DFT results

With r²SCAN, we obtain for the (112) surface plane of LaAgIn5 [P4/mmm, No. 123] (outermost layer 2 In, subsurface LaAgIn) a vertical relaxation of surface indium (negative towards the centre of the slab) of 0.06 Å.

Calculations on the (103) surface plane of T′-La2PdO4 [I4/mmm, No. 139] (outermost layer half a plane of O, subsurface O and La) with r²SCAN yield a vertical relaxation of surface oxygen (negative towards the centre of the slab) of -0.37 Å.

With r²SCAN, we obtain for the (010) surface plane of monoclinic Nb6C5 (outermost layer half a plane of Nb2C, subsurface 2 C) a vertical relaxation of surface niobium (negative towards the centre of the slab) of -0.22 Å and a vertical relaxation of surface carbon (negative towards the centre of the slab) of -0.12 Å.

Calculations on the (110) surface plane of CuAl2-type FeSn2 (outermost layer half a plane of Sn, subsurface Sn) with r²SCAN yield a vertical relaxation of surface tin (negative towards the centre of the slab) of -0.05 Å.

With r2SCAN+rVV10, we obtain for the (001) surface plane of BaCdS2 [Pnma, No. 62] (outermost layer S, subsurface Cd) a vertical relaxation of surface sulfur (negative towards the centre of the slab) of -0.10 Å.

Calculations on the (001) surface plane of BaMgSi [P4/nmm, No. 129] (outermost layer Ba, subsurface Si) with r²SCAN yield a vertical relaxation of surface barium (negative towards the centre of the slab) of -0.01 Å.

Calculations on the (102) surface plane of Sc2CoIn [P4/mmm, No. 123] (outermost layer Sc, subsurface CoIn) with r²SCAN yield a vertical relaxation of surface scandium (negative towards the centre of the slab) of 0.15 Å.

With r2SCAN+rVV10, we obtain for the (010) surface plane of ordered SbTe0.5Se2.5 [Cmcm, No. 63] (outermost layer 2 Se, subsurface 2 Se and 2 Sb) a vertical relaxation of surface selenium (negative towards the centre of the slab) of 0.08 Å.

Calculations on the (001) surface plane of CaRhBN [P4/nmm, No. 129] (outermost layer CaN, subsurface B) with r²SCAN yield a vertical relaxation of surface calcium (negative towards the centre of the slab) of -0.04 Å and a vertical relaxation of surface nitrogen (negative towards the centre of the slab) of 0.01 Å.

With r²SCAN, we obtain for the (112) surface plane of SrMgGa3 [I-4m2, No. 119] (outermost layer Ga, subsurface SrMgGa) a vertical relaxation of surface gallium (negative towards the centre of the slab) of -0.14 Å.

With r²SCAN, we obtain for the (20-1) surface plane of Rb2Gd4Cu4S9 [C2/m, No. 12] (outermost layer S, subsurface S and Cu) a vertical relaxation of surface sulfur (negative towards the centre of the slab) of -0.13 Å.

Calculations on the (101) surface plane of Ta6Mo5Mn [Immm, No. 71] (outermost layer half a plane of MoMn, subsurface 2 Ta) with r²SCAN yield a vertical relaxation of surface manganese (negative towards the centre of the slab) of -0.02 Å and a vertical relaxation of surface molybdenum (negative towards the centre of the slab) of -0.19 Å.